Simulation summary

Compound, Theory, Remark, Result
cyclo[C(CC)CCHCHCHCH] adsorbed on Ru(10-15), r²SCAN+rVV10//rev-vdW-DF2, the same calculation in rev-vdW-DF2 missed its lab check, formation energy relative to CH4(g) and H2(g) 7.91 eV
AlBr2 on Mo(111), r²SCAN+rVV10//rev-vdW-DF2, "the same calculation in rev-vdW-DF2 missed its lab check; some starts fell apart, so it may be short-lived", "formation energy relative to Al(s), HBr(g) and H2(g) -5.58 eV"